Pd1 Te4 Y5 (R-3m), compare: mixture | LDA against the same mixture | LDA energy relative to the mixture of competing phases: 59 meV/atom
As1 S1 Sn2 (R-3m), compare: mixture | LDA against the same mixture | LDA energy relative to the mixture of competing phases: 58 meV/atom
Al1 Co2 Ge2 (P-3m1), compare: mixture | LDA against the same mixture | LDA energy relative to the mixture of competing phases: -5 meV/atom
Al2 Lu1 Si2 (P-3m1), compare: mixture | LDA against the same mixture | LDA energy relative to the mixture of competing phases: 43 meV/atom